First-principles data

amorphous InGaZnO4 of low density (5.24 g/cm³), O atom (bonded to 1 In and 2 Zn; 2.98 Å from the defect) at interstitial H (charge -1; as H on metal; nearest metals Zn at 1.6 Å, Zn at 2.6 Å, Ga at 2.7 Å, Zn at 3.1 Å and In at 3.1 Å) by DFT (r2SCAN) (remark: such values missed their lab check; a learned potential made the glass; usually not the lowest form at this charge) => quadrupole coupling C_Q of ¹⁷O 4.74 MHz, field-gradient asymmetry η 0.16
dissociative ionization of gaseous Ir(PF$_3$) to Ir + PF$_3$⁺ + 2 e⁻ by electron impact by r²SCAN-D4//ωB97X-D3(BJ) (remark: not checked against measurements; includes a large, rough spin-orbit shift) => thermochemical threshold energy at 0 K 13.85 eV
hexagonal gallium nitride, N vacancy defect, charge 0, spin 1/2, about Cs symmetry, nucleus: N with 4 Ga at 1.94 to 1.95 Å, 3.82 Å from the atom with the most spin, mean of 2 alike by r²SCAN on HSE06 geometries (remark: in a test radical the isotropic part was over 25% off the all-electron value) => isotropic ¹⁴N hyperfine coupling a 22.2 MHz, axial ¹⁴N hyperfine coupling b (A∥ = a + 2b) 1.72 MHz
the gas-phase ion-pair formation e⁻ + AlPhCl → AlCl⁻ + Ph⁺ + e⁻ by PBE0-D3(BJ)//ωB97X-D3(BJ) (remark: not checked against measurements) => thermochemical threshold energy at 0 K 9.95 eV
wurtzite Al$_{0.75}$Sc$_{0.25}$N with 8.33% Ti on the cation sublattice and 8.33% C on the anion sublattice, σ = 0, single SQS configuration, Al$_{32}$Sc$_{12}$Ti$_4$C$_4$N$_{44}$ by DFT (LDA) (remark: the same calculation in r2SCAN+rVV10 missed its lab check) => electromechanical coupling kt² 24.0 %
W(110) (clean surface), tetraisopropoxohafnium adsorbed on a full inhibitor layer of (dimethylamino)trimethylsilane (bound by SiMe3(NMe2) → SiC5H14N* + ½ H2; 2.0 per nm²), 1.48 nm² supercell by transition-state theory on r²SCAN+rVV10 (remark: not checked against measurements; with estimated vibrations) => Arrhenius activation energy of molecular desorption (250 °C) 0.73 eV, log10 of the prefactor of molecular desorption in s⁻¹ (250 °C) 19.9, log10 of the rate constant of molecular desorption in s⁻¹ (150 °C) 11.2, log10 of the rate constant of molecular desorption in s⁻¹ (250 °C) 12.9
Si(110) with adsorbed H covering the rest of the surface, band of the bend of SiH bonded to three Si (2 modes per cell) at the reacting site before the step SbH3(g) → SbH2* + H* (at two bonded surface atoms (bare Si and bare Si)), cell area 1.3 nm² by r²SCAN+rVV10 (remark: not checked against measurements; this method's intensities are noisy on Si and Ge, and weak ones by twofold or more) => infrared intensity (per cell, field normal to the surface) 1.5 km/mol
W substituting for Zr in amorphous Zr$_{41}$Si$_{11}$N$_{48}$, sample mean, one value per site by RPBE on r²SCAN geometries (remark: not checked against measurements; a learned potential made the glass; some hops don't start from their lowest state; some hops differ from the host atom's; sites were chosen for an easy hop of the host's atom) => binding energy to a neighbouring Zr vacancy (positive if they attract) 0.21 eV, activation energy of the vacancy hop relative to Zr's own (barrier difference less binding) -0.18 eV
periodic bulk crystal of ZnO [P63mc], etch reaction ZnO(s) + 2 HCl(g) + N2H4(g) → ZnCl2(N2H4)(g) + H2O(g) by ωB97M-V//r²SCAN+rVV10 (remark: only r2SCAN+rVV10 has a lab check's verdict) => overall reaction energy per atom removed -0.98 eV
TeO$_2$Cl → TeO$_2$ + Cl (gas phase) by ωB97M-V//ωB97X-D3(BJ) (remark: not checked against measurements) => bond dissociation energy at 0 K 1.27 eV
elementary step CHCHCCH* + O* → CHCCHC* + OH* on Ir(211) by rev-vdW-DF2 => C-H distance in the transition state (breaking bond) 1.44 Å, H-O distance in the transition state (forming bond) 1.21 Å, magnitude of the transition state's imaginary frequency (rigid slab) 1519 cm-1, net Bader charge on the adsorbate in the transition state -1.13 e, zero-point correction to the forward barrier -0.16 eV
hydroxylated m-ZrO$_2$($\bar{1}$11) slab carrying 4.5 bridging OH per nm², reaction O-H* + butanal → O-(butanal·H)*, 1.33 nm² periodic slab, gas held at 10 Pa by transition-state theory on optB88-vdW//r²SCAN+rVV10 (remark: r2SCAN+rVV10 missed its lab check on sticking probabilities; includes a rearrangement of the surface; the product can fall back, so it assumes a further step that takes 1 s) => log10 of the net rate per site in s⁻¹, ignoring competing reactions (150 °C) -10.0, log10 of the net rate per site in s⁻¹, ignoring competing reactions (250 °C) -10.8, log10 of the net rate per site in s⁻¹, ignoring competing reactions (350 °C) -11.4, log10 of the net rate per site in s⁻¹, ignoring competing reactions (450 °C) -11.9
β-Si3N4(0001) with 6.0 NH2 and 6.0 NH per nm², etch step (*N)2(*NH)SiF + H2O(g) → (*N)2SiF(OH)···*NH2 (H2O adding across the Si-N back bond (to *NH); biaxially strained by +2%), 1.56 nm² cell by RPBE//r²SCAN+rVV10 (remark: not checked against measurements) => adsorption energy before reaction (negative if bound) -0.15 eV, reaction energy (from the separated reactants to the product) 1.17 eV
Mo(110) (clean surface), reaction MoO2Cl2 → MoO2Cl* + Cl* at a full inhibitor layer of pyrrole (bound by pyrrole → C4H4N* + ½ H2; 4.6 per nm²), 1.54 nm² periodic slab, gas held at 10 Pa by transition-state theory on r²SCAN+rVV10 (remark: not checked against measurements; from a constrained structure, not a true saddle; the adsorbed precursor is ionized, so this holds only at about one per cell; the inhibitors move aside, over an unknown barrier; the top may be a constrained point on the way into the layer; with estimated vibrations) => log10 of the prefactor of the reaction from the adsorbed state in s⁻¹ (400 °C) 11.8, log10 of the rate constant of the reaction from the adsorbed state in s⁻¹ (400 °C) 10.3
aqueous [PdCl(H2O)3]⁺, square planar, singlet by ωB97M-V/SMD//B3LYP-D4 with no outer waters => Wiberg bond order from Pd to Cl 0.58, lowest Wiberg bond order from Pd to water 0.24, highest Wiberg bond order from Pd to water 0.32
F-terminated amorphous SiO$_2$ (4.1 F nm⁻²), surface O atom (bonded to Si, and to C of the adsorbate; 0.9 Å below the adsorbate-free surface's top heavy atom) beside reacted acetone (inserted into a surface Si-O bond), adsorbate coverage of 0.69 per nm² by r²SCAN ΔSCF on r²SCAN+rVV10 geometries (remark: its lab check passed, but had no case like this; one small patch, and a learned potential made the glass; the surface is metastable, as it has a lower form; other products may be lower) => core-level O 1s binding energy (from the vacuum level of the adsorbate-free surface, calibrated to one measured line) 538.35 eV, core-level O 1s binding-energy shift (relative to the substrate's own line) -0.45 eV, initial-state part of the O 1s shift (relative to the substrate's own line) -0.43 eV, final-state (screening) part of the O 1s shift (relative to the substrate's own line) -0.02 eV
amorphous InGaZnO_x (In/Ga/Zn molar ratio 2/1/1), Ga atom (bonded to 4 O; 2.52 Å from the defect) at an O vacancy holding one H (charge +1; as H on metal; the missing O was bonded to 2 In, 1 Ga and 1 Zn; nearest metals In at 2.1 Å, Zn at 2.2 Å, In at 2.2 Å, Ga at 2.5 Å and Zn at 3.0 Å) by LAK on r²SCAN geometries (remark: such values missed their lab check; a learned potential made the glass) => quadrupole coupling C_Q of ⁷¹Ga 19.6 MHz
otherwise saturated H/Si(001)-(2×1) surface, reaction SnH3* + H* → SnH2* + H2(g) (elimination from an adsorbed fragment; the group's H leaves with the other site's H) at the two atoms of one dimer (Ge-SnH3 and Ge-H), 2.36 nm² supercell by rev-vdW-DF2//r²SCAN+rVV10 (remark: not checked against measurements) => activation barrier 1.41 eV
SiO$_2$ glass with six Si atoms per OH group (represented by Si$_{36}$O$_{75}$H$_6$), one CO molecule, deepest energy well in a single cell, centered 3.27 Å from the closest atom of the undisturbed matrix, with a closest contact of 3.13 Å between C and O by r²SCAN on r²SCAN+rVV10 geometries (remark: not checked against measurements; the glass is a bond-switching model) => solution energy (from the free gas, negative if bound) -0.13 eV
N-covered Ni(100) at a coverage of 16.7 N atoms/nm², starting from the clean surface, reaction NH3(g) → N(surface) + 3/2 H2(g), 0.96 nm² surface cell by RPBE//r²SCAN+rVV10 (remark: r2SCAN+rVV10 missed its lab check; a rebuilt layer, which a real surface needn't reach; its electronic state is in doubt) => mean reaction energy (from zero up to this coverage) 0.97 eV
the gas-phase ion-pair formation e⁻ + InMe(NCO) → InMe⁺ + NCO⁻ + e⁻ by PBE0-D3(BJ)//ωB97X-D3(BJ) (remark: not checked against measurements) => thermochemical threshold energy at 0 K 6.53 eV
amorphous In-Ga-Zn oxide (In:Ga:Zn = 2:1:2), O atom (bonded to 3 In and 1 Ga at 1.95 to 2.34 Å), defect-free, quenched sample 2 by r²SCAN with semicore states (remark: such values missed their lab check; a learned potential made the glass) => quadrupole coupling C_Q of ¹⁷O -1.18 MHz
gaseous Hf(NCO)2, name: bis(isocyanato)hafnium by B2GP-PLYP-D3(BJ)//ωB97X-D3(BJ) => electronic energy of the triplet relative to the singlet 0.54 eV
amorphous form of In$_2$O$_3$, O atom (bonded to 4 In at 2.12 to 2.20 Å), pristine, quenched model 4 by HSE06 on r²SCAN geometries (remark: such values missed their lab check; a learned potential made the glass; the sign means little, as η is near 1) => quadrupole coupling C_Q of ¹⁷O -1.81 MHz
rutile tin dioxide [P4$_2$/mnm], defect pair of In incorporated on the Sn sublattice and F incorporated on the O sublattice, charge 0, atom: F with 2 Sn at 2.15 to 2.16 Å, 1 In at 2.29 Å and 1 O at 2.67 Å, part of the defect by DFT (r2SCAN) => Bader charge of F (ground state) -0.79 e
B-Ta2O5 [C2/c], Cl on O's site, on the 4e site with 2 Ta neighbours at a mean 1.91 Å by DFT (r2SCAN) => distance from the Cl atom to its nearest neighbour, Ta (charge +1) 2.42 Å, displacement of the Cl atom from the lattice site (charge +1) 0.48 Å, distance from the Cl atom to its nearest neighbour, Ta (charge 0) 2.40 Å, displacement of the Cl atom from the lattice site (charge 0) 0.54 Å
a 6-atom Co cluster on bare monoclinic HfO2(-111), unreacted with the surface by HSE06+D3(BJ)//r²SCAN+rVV10 (remark: the same calculation in r2SCAN+rVV10 missed its lab check; the program warned about an electronic state; the flat form isn't level) => energy of the heaped or upright form less the flat-lying form 0.07 eV
Ir substituting for Hf in amorphous Hf$_{41}$Si$_{11}$N$_{48}$, sample mean, one value per site by PBEsol on r²SCAN geometries (remark: not checked against measurements; a learned potential made the glass; some hops don't start from their lowest state; sites were chosen for an easy hop of the host's atom) => barrier to hop into a neighbouring Hf vacancy 0.99 eV
the reaction MoCl4(g) + 12 SiHCl3(g) → MoSi2(s) + 10 SiCl4(g) + 6 H2(g) by r²SCAN+rVV10//rev-vdW-DF2 (remark: this method missed its lab check, putting depositions too far uphill) => electronic reaction energy -3.80 eV, reaction free energy with each gas at 1 bar (200 °C) -4.39 eV, reaction free energy with each gas at 1 bar (300 °C) -4.46 eV, reaction free energy with each gas at 1 bar (400 °C) -4.54 eV
the gas-phase dissociation [LiH]2 → LiH + LiH by PBE0-D3(BJ)//ωB97X-D3(BJ) (remark: not checked against measurements) => bond dissociation energy at 0 K 2.00 eV
adsorbed Ru(cyclo-C(CHCH$_3$)CHCHCHCH) on the (0001) facet of ruthenium by optB88-vdW//rev-vdW-DF2 (remark: the same calculation in rev-vdW-DF2 missed its lab check) => formation energy (against Ru(s), CH4(g) and H2(g)) 6.42 eV
5L MoS$_2$ (AbA BaB AcA CbC BcB), atomic planes listed from the bottom, A/B/C for anions and a/b/c for cations by HSE06 on r²SCAN+rVV10 geometries (remark: not checked against measurements) => mean electrostatic potential at layer 2's atoms minus layer 1's (from the bottom) 6.7 mV, mean electrostatic potential at layer 3's atoms minus layer 2's (from the bottom) -50.7 mV, mean electrostatic potential at layer 4's atoms minus layer 3's (from the bottom) -52.3 mV, mean electrostatic potential at layer 5's atoms minus layer 4's (from the bottom) -7.6 mV